Simulation summary

According to SevenNet-l3i5 (machine-learned potential), intermetallic HfAu2 (space group I4/mmm, no. 139) (under an applied pressure of 3 GPa) has a frequency of the lowest Γ-point optical mode (negative values denote imaginary frequencies) of 89.07 cm-1.
According to r2SCAN meta-GGA, intermetallic Co2Ni2Cu3 (space group Imm2, no. 44) (under an applied pressure of 4 GPa) has a net magnetic moment μ of 0.7 μB/atom.
According to HSE06 hybrid DFT, indium gallium aluminum nitride (InGa2Al3N6) (space group P3m1, no. 156) has a formation energy of -0.9 eV atom⁻¹.
According to vdW-DF-cx, intermetallic Au8Ag3 (space group C2/m, no. 12) (ε_biax = +1.5% in the (001) plane) has a V/N of 17 Å3/atom.
At the HSE06 hybrid DFT level, intermetallic Al3Mo2Cu (space group P4/mmm, no. 123) (ε_biax = -2% in the (001) plane) shows a V/N of 14 Å3/atom.
According to r2SCAN meta-GGA, LiAg4Zn4 (space group I4/mmm) has a volumetric mass density of 8.421 g/cm3, an average nearest-neighbor distance of 2.690 Å, a lattice parameter a of 8.285 Å, a unit cell dimension c of 4.022 Å and an average nearest-neighbor distance at the 12-coordinate Li site of 2.744 Å.
At the PET-OMat-S (machine-learned potential) level, titanium tin phosphide (Ti2SnP) (space group P63/mmc, no. 194) shows an elastic tensor component C44 of 87.11 GPa, a Poisson's ratio from the Hill-averaged bulk and shear moduli of 0.294, a speed of sound (longitudinal, polycrystalline) of 5.519 km/s, a shear sound speed (polycrystalline) of 2.982 km/s and a Debye temperature (elastic) of 377.2 K.
At the PET-MAD-S 1.6 (machine-learned potential) level, triclinic Ag2Mo2O7 (ε_biax = -1% in the (100) plane) shows a strain energy Es of 0.668 meV per atom and a mean in-plane stress (negative in compression) of -0.773 GPa.